compound & space group & functional & result \\
\hline
Na8CmO6 & P-1 & r2SCAN meta-GGA & avg. Bader vol. (Na) 8.8 Å³; mean Bader volume per curium atom 16.4 Å³; avg. Bader vol. (O) 19.6 Å³ \\
beta-AuSe & C2/m & r2SCAN meta-GGA & avg. Bader vol. (Au) 24.0 Å³; avg. Bader vol. (Se) 23.5 Å³ \\
ScRh6Si4 & P-6m2 & r2SCAN meta-GGA & avg. Bader vol. (Sc) 11.1 Å³; avg. Bader vol. (Rh) 16.8 Å³; avg. Bader vol. (Si) 10.6 Å³ \\
Mg8Zn & I4/mmm & r2SCAN meta-GGA & avg. Bader vol. (Mg) 18.2 Å³; avg. Bader vol. (Zn) 46.8 Å³ \\
C8H12F6N4O6S2Zn & P-1 & r2SCAN+rVV10 & avg. Bader vol. (Zn) 8.9 Å³; avg. Bader vol. (C) 7.1 Å³; avg. Bader vol. (O) 16.8 Å³; avg. Bader vol. (N) 14.3 Å³; avg. Bader vol. (H) 6.3 Å³; avg. Bader vol. (S) 4.8 Å³ \\
TiNb4Al & P2_1/m & r2SCAN meta-GGA & avg. Bader vol. (Ti) 11.8 Å³; avg. Bader vol. (Nb) 19.2 Å³; avg. Bader vol. (Al) 16.3 Å³ \\
Cs3ZnCl5 & I4/mcm & r2SCAN+rVV10 & avg. Bader vol. (Cs) 37.4 Å³; avg. Bader vol. (Zn) 12.3 Å³; avg. Bader vol. (Cl) 34.6 Å³ \\
Ba7AgGa5Se15 & P31c & r2SCAN+rVV10 & avg. Bader vol. (Ag) 24.4 Å³; avg. Bader vol. (Ba) 28.1 Å³; avg. Bader vol. (Ga) 13.8 Å³; avg. Bader vol. (Se) 34.8 Å³ \\
ThTe3 & P2_1/m & r2SCAN+rVV10 & avg. Bader vol. (Th) 23.1 Å³; avg. Bader vol. (Te) 39.9 Å³ \\
Ba2IrAuZn6 & Fm-3m & r2SCAN meta-GGA & avg. Bader vol. (Ba) 28.6 Å³; avg. Bader vol. (Ir) 26.5 Å³; avg. Bader vol. (Au) 27.5 Å³; avg. Bader vol. (Zn) 20.8 Å³ \\
Ca2PtSi2 & C2/m & r2SCAN meta-GGA & avg. Bader vol. (Ca) 13.7 Å³; avg. Bader vol. (Pt) 27.5 Å³; avg. Bader vol. (Si) 24.2 Å³ \\
Mg2ZrNb3N6 & C2/m & r2SCAN meta-GGA & avg. Bader vol. (Mg) 4.5 Å³; avg. Bader vol. (Zr) 10.7 Å³; avg. Bader vol. (Nb) 10.9 Å³; avg. Bader vol. (N) 12.7 Å³ \\
PrTeCl & P4/nmm & r2SCAN+rVV10 & avg. Bader vol. (Pr) 20.3 Å³; avg. Bader vol. (Te) 39.2 Å³; avg. Bader vol. (Cl) 23.3 Å³ \\
TiNi4Al3 & P4/mmm & r2SCAN meta-GGA & avg. Bader vol. (Ti) 9.1 Å³; avg. Bader vol. (Ni) 17.2 Å³; avg. Bader vol. (Al) 6.5 Å³ \\
NbCr2B4 & Immm & r2SCAN meta-GGA & avg. Bader vol. (Nb) 10.7 Å³; avg. Bader vol. (Cr) 9.4 Å³; avg. Bader vol. (B) 8.4 Å³ \\
Y3IrPt2In3 & P-62m & r2SCAN meta-GGA & avg. Bader vol. (Y) 15.4 Å³; avg. Bader vol. (Ir) 25.7 Å³; avg. Bader vol. (Pt) 29.6 Å³; avg. Bader vol. (In) 21.1 Å³ \\
Cu2HgSnTeSe3 & Cm & r2SCAN+rVV10 & avg. Bader vol. (Cu) 15.8 Å³; avg. Bader vol. (Hg) 26.9 Å³; avg. Bader vol. (Sn) 23.2 Å³; avg. Bader vol. (Te) 35.4 Å³; avg. Bader vol. (Se) 29.2 Å³ \\
CuNiFeTe3 & P2_1/m & r2SCAN+rVV10 & avg. Bader vol. (Cu) 13.8 Å³; avg. Bader vol. (Ni) 12.2 Å³; avg. Bader vol. (Fe) 12.0 Å³; avg. Bader vol. (Te) 31.8 Å³ \\
Ba2AgSb3 & Fmmm & r2SCAN+rVV10 & avg. Bader vol. (Ba) 29.5 Å³; avg. Bader vol. (Ag) 27.8 Å³; avg. Bader vol. (Sb) 39.2 Å³ \\
V4CoIr3 & I4/mmm & r2SCAN meta-GGA & avg. Bader vol. (V) 9.3 Å³; avg. Bader vol. (Co) 12.7 Å³; avg. Bader vol. (Ir) 18.8 Å³ \\
KTl3Br4 & Cmmm & r2SCAN+rVV10 & avg. Bader vol. (K) 21.9 Å³; avg. Bader vol. (Tl) 33.1 Å³; avg. Bader vol. (Br) 41.3 Å³ \\
Th4P3S & R-3m & r2SCAN meta-GGA & avg. Bader vol. (Th) 22.8 Å³; avg. Bader vol. (P) 27.4 Å³; avg. Bader vol. (S) 25.0 Å³ \\
Ba3In2MoO9 & P-3m1 & r2SCAN meta-GGA & avg. Bader vol. (Ba) 22.3 Å³; avg. Bader vol. (In) 11.1 Å³; avg. Bader vol. (Mo) 8.4 Å³; avg. Bader vol. (O) 13.2 Å³ \\
Ag3SeF & P21/c & r2SCAN meta-GGA & avg. Bader vol. (Ag) 18.6 Å³; avg. Bader vol. (Se) 26.0 Å³; avg. Bader vol. (F) 14.1 Å³ \\